r²SCAN+rVV10 run on pristine Cu(111), reaction Ru(EtCp)2 → Ru(EtCp)* + EtCp* (Ru(EtCp)2 = bis(ethylcyclopentadienyl)ruthenium) at a full inhibitor layer of pyrrole (bound by pyrrole → C4H4N* + ½ H2; 4.0 per nm²), lateral cell area: 1.48 nm² (remark: not checked against measurements; from a constrained structure, not a true saddle; the inhibitors move aside, over an unknown barrier) finished: apparent barrier (transition state vs. separated reactants) = 3.42 eV, ΔE‡ (from the adsorbed state) = 4.43 eV, shift of the transition-state energy by the inhibitor, inhibited less uninhibited surface, each at its best site = 3.55 eV
optB88-vdW//r²SCAN+rVV10 run on OH-terminated amorphous HfO₂ (6.7 OH nm⁻²), reaction O-H* + HfI4 → O-HfI3* + HI at a full inhibitor layer of trimethoxy(propyl)silane (bound by Si(nPr)(OMe)3 + H* → SiC5H13O2* + CH4O; 2.5 per nm²), less one molecule per cell,, lateral cell area: 1.19 nm² (remark: not checked against measurements; from a constrained structure, not a true saddle; one patch of a glass that a learned potential made; the constraint may raise the top; the true top may be higher) finished: apparent barrier (transition state vs. separated reactants) = -0.47 eV, ΔE‡ (from the adsorbed state) = 1.07 eV, shift of the transition-state energy by the inhibitor, inhibited less uninhibited surface, each at its best site = 1.51 eV
optB88-vdW//r²SCAN+rVV10 run on pristine W(110), reaction Mo(CO)6 → Mo(CO)6* (between the inhibitors) at a full inhibitor layer of ethanol (bound by EtOH → C2H5O* + ½ H2; 6.7 per nm²), lateral cell area: 1.48 nm² (remark: not checked against measurements; the inhibitors move aside, over an unknown barrier; the top may be a constrained point on the way into the layer) finished: apparent barrier (transition state vs. separated reactants) = 2.33 eV, ΔE‡ (from the adsorbed state) = 2.87 eV
r²SCAN+rVV10 run on amorphous Al2O3 with 7.2 OH per nm², reaction O-H* + MoO2Cl2 → O-MoO2Cl* + HCl at a full inhibitor layer of bis(dimethylamino)dimethylsilane (bound by SiMe2(NMe2)2 + H* → SiC4H12N* + C2H7N; 1.8 per nm²), less one molecule per cell,, 1.11 nm² cell (remark: not checked against measurements; one patch of a glass that a learned potential made; the slab has a lower form) finished: apparent barrier (transition state vs. separated reactants) = -0.75 eV, ΔE‡ (from the adsorbed state) = 0.70 eV, reaction energy with the products still adsorbed, referenced to the separated reactants = -1.28 eV, energy of the separated products relative to the separated reactants = -0.79 eV
r²SCAN+rVV10 run on bare Ru(0001), reaction CoCp(CO)2 → Co(C5H5)(CO)* + CO* (CoCp(CO)2 = dicarbonyl(cyclopentadienyl)cobalt) at a full inhibitor layer of butanethiol (bound by BuSH → C4H9S* + ½ H2; 5.7 per nm²), 1.57 nm² cell (remark: not checked against measurements; a spectator ligand has slipped on or left its metal; the inhibitors move aside, over an unknown barrier; the top may be a constrained point on the way into the layer) finished: apparent barrier (transition state vs. separated reactants) = 2.10 eV, ΔE‡ (from the adsorbed state) = 2.49 eV
HSE06-D3(BJ)//r²SCAN+rVV10 run on OH-terminated amorphous SiO₂ (4.1 OH nm⁻²), reaction O-[C4H12NSi]* + Zr(NMe2)4 → O-Zr(NMe2)3* + [C4H12NSi]NMe2 (Zr(NMe2)4 = tetrakis(dimethylamido)zirconium) at a full inhibitor layer of bis(dimethylamino)dimethylsilane (bound by SiMe2(NMe2)2 + H* → SiC4H12N* + C2H7N; 2.1 per nm²), lateral cell area: 1.45 nm² (remark: not checked against measurements; an unconfirmed saddle; one patch of a glass that a learned potential made; the slab has a lower form) finished: apparent barrier (transition state vs. separated reactants) = 1.38 eV, ΔE‡ (from the adsorbed state) = 2.16 eV
r²SCAN+rVV10 run on a-Si₃N₄ slab terminated by NH₂ (4.3 nm⁻²) and NH (4.3 nm⁻²), reaction [C11H19O2]* + HfCp(NMe2)3 → NMe2* + [C11H19O2]Hf(C5H5)(NMe2)2 (HfCp(NMe2)3 = (cyclopentadienyl)tris(dimethylamido)hafnium) at a full inhibitor layer of 2,2,6,6-tetramethyl-3,5-heptanedione (enol) (bound by Hthd + NH2* → C11H19O2* + NH3; 1.7 per nm²), lateral cell area: 1.16 nm² (remark: not checked against measurements; from a constrained structure, not a true saddle; its edge-sharing tetrahedra may be unusually reactive; one patch of a glass that a learned potential made; the slab has a lower form) finished: apparent barrier (transition state vs. separated reactants) = 6.86 eV, ΔE‡ (from the adsorbed state) = 7.59 eV
optB88-vdW//r²SCAN+rVV10 run on amorphous MoO₃ with an OH density of 4.1 nm⁻², as a model of native Mo oxide, reaction O-H* + HfCp(OMe)3 → O-Hf(C5H5)(OMe)2* + MeOH (HfCp(OMe)3 = (cyclopentadienyl)trimethoxohafnium), lateral cell area: 1.46 nm² (remark: r2SCAN+rVV10 missed its lab check on barriers; from a constrained structure, not a true saddle; one patch of a glass that a learned potential made) finished: apparent barrier (transition state vs. separated reactants) = -1.15 eV
r²SCAN+rVV10 run on bare Mo(110), reaction Mo(NMe2)4 → Mo(NMe2)3* + NMe2* (Mo(NMe2)4 = tetrakis(dimethylamido)molybdenum), 1.12 nm² cell (remark: this method missed its lab check on barriers; a higher saddle may lie on the way; other bonds change too) finished: apparent barrier (transition state vs. separated reactants) = -4.27 eV
optB88-vdW//r²SCAN+rVV10 run on clean (100) surface of TiN, reaction MoOF4 → MoOF3* + F* at a full inhibitor layer of aniline (bound by aniline → C6H6N* + ½ H2; 4.5 per nm²), less one molecule per cell,, lateral cell area: 1.78 nm² (remark: not checked against measurements; from a constrained structure, not a true saddle) finished: apparent barrier (transition state vs. separated reactants) = -3.23 eV, ΔE‡ (from the adsorbed state) = -0.05 eV, shift of the transition-state energy by the inhibitor, inhibited less uninhibited surface, each at its best site = 0.32 eV
r²SCAN+rVV10 run on Cu2O(100) with 5.6 bridging OH per nm² (a model of copper's native oxide), reaction MoOF4 → MoOF3* + F*, 1.43 nm² cell (remark: this method missed its lab check on barriers; a lower path may exist) finished: apparent barrier (transition state vs. separated reactants) = -0.82 eV
optB88-vdW//r²SCAN+rVV10 run on hydroxylated monoclinic ZrO2(-111), with 4.5 bridging OH per nm², reaction O-H* + MoCl5 → O-MoCl4* + HCl at a full inhibitor layer of (dimethylamino)trimethylsilane (bound by SiMe3(NMe2) + H* → SiC3H9* + C2H7N; 3.0 per nm²), less one molecule per cell,, 1.33 nm² cell (remark: not checked against measurements; from a constrained structure, not a true saddle) finished: apparent barrier (transition state vs. separated reactants) = -1.63 eV, ΔE‡ (from the adsorbed state) = 0.35 eV, shift of the transition-state energy by the inhibitor, inhibited less uninhibited surface, each at its best site = 0.25 eV
RPBE//r²SCAN+rVV10 run on bare TiSi₂ (C54) (001), reaction C3H9Si* + H2 → C3H10Si + H* at a full inhibitor layer of (dimethylamino)trimethylsilane (bound by SiMe3(NMe2) → SiC3H9* + C2H6N*; 1.3 per nm²), lateral cell area: 1.57 nm² (remark: r2SCAN+rVV10 missed its lab check on layers' densities and losses; a higher saddle may lie on the way; the slab has a lower form) finished: apparent barrier (transition state vs. separated reactants) = 0.63 eV
rev-vdW-DF2 on r²SCAN+rVV10 geometries run on Si₂₈B₂₄N₅₄C₈H₁₀ model of amorphous SiBCN with 8 at.% hydrogen, reaction Si-N + HF → Si-F + H-N of one molecule with one Si-N bond, single site selected for low E_TS, d(Si–N) = 1.86 Å, attacked Si bonded to 3 N + 1 C, leaving N to 3 Si, ∠Si–N–Si = 107° and 119° from this bond (remark: barely checked against measurements; the glass is a bond-switching model; this glass's gap and easiest reactions may be those of defects; probably about 0.2 eV too low, to judge by coupled cluster on molecules; the attacked bond doesn't fully break) finished: energy of the transition state with respect to the separated reactants (free molecule and glass) = -0.68 eV, energy barrier relative to the most stable pre-reaction complex at the bond = 0.16 eV
HSE06-D3(BJ)//r²SCAN+rVV10 run on Si(111) with a full layer of H, one on each top Si atom, etch step (*Si)SiBr3 + Br(g) → *Si• + SiBr4(g) (Br• breaking the last Si-Si back bond), lateral cell area of 1.15 nm² (remark: this method missed its lab check on barriers; a barrierless path may exist; its electronic state is in doubt; semilocal DFT tends to lower or remove radicals' barriers; without the halogen atom's spin-orbit coupling) finished: energy of the transition state relative to the isolated reactants = 0.30 eV
rev-vdW-DF2 on r²SCAN+rVV10 geometries run on OSG network (SiCOH) of composition Si₂₇C₁₈O₄₅H₅₄ with 1.5 silicon atoms per CH3 group, reaction Si-O + HBr → Si-Br + H-O of one molecule with one Si-O bond, single typical site: bond length 1.62 Å, Si under attack with 3 O and 1 C neighbors, departing O with 2 Si neighbors and a bond angle of 150° (remark: barely checked against measurements; the glass is a bond-switching model; probably about 0.2 eV too low, to judge by coupled cluster on molecules) finished: energy of the transition state with respect to the separated reactants (free molecule and glass) = 1.28 eV, energy barrier relative to the most stable pre-reaction complex at the bond = 1.48 eV